1. fcc palladium: DFT-r2SCAN heat of formation 0.0 eV per atom